* Ta-site Sn in amorphous TaB₂, site-averaged: PBEsol on r2SCAN geometries (remark: not checked against measurements; a learned potential made the glass; some hops end in hardly any well; only 2 sites gave a value; sites were chosen for an easy hop of the host's atom) hopping barrier to a neighbouring vacant Ta site 0.85 eV, excess activation energy of vacancy-mediated hopping over Ta's own (hop barrier difference less vacancy binding) -2.27 eV